Zn6Cu6Sr (space group Immm) / DFT (r2SCAN) / 3d-projected electron count per Cu site in the occupied bands: 9.8 / normalized first moment of the occupied Cu 3d projected density of states about EF: -3.24 eV / 3d-projected electron count per Zn site in the occupied bands: 10 / normalized first moment of the occupied Zn 3d projected density of states about EF: -7.61 eV
TiHf2Si2 (space group P4/mbm) / DFT (r2SCAN) / 5d-projected electron count per Hf site in the occupied bands: 3.3 / normalized first moment of the occupied Hf 5d projected density of states about EF: -2.31 eV / 3d-projected electron count per Ti site in the occupied bands: 2.9 / normalized first moment of the occupied Ti 3d projected density of states about EF: -1.23 eV / 3p-projected electron count per Si site in the occupied bands: 3.0 / normalized first moment of the occupied Si 3p projected density of states about EF: -3.35 eV
FeLiHP2O7 (space group P-1) / r2SCAN+U / 2p-projected electron count per O site in the occupied bands: 4.9 / oxygen 2p band centre (filled states only, valence band top at zero): -4.90 eV
Nb3ZrB4 (space group Pmm2) / DFT (r2SCAN) / 4d-projected electron count per Zr site in the occupied bands: 3.0 / normalized first moment of the occupied Zr 4d projected density of states about EF: -2.27 eV / 4d-projected electron count per Nb site in the occupied bands: 4.1 / normalized first moment of the occupied Nb 4d projected density of states about EF: -2.56 eV / 2p-projected electron count per B site in the occupied bands: 2.5 / normalized first moment of the occupied B 2p projected density of states about EF: -3.74 eV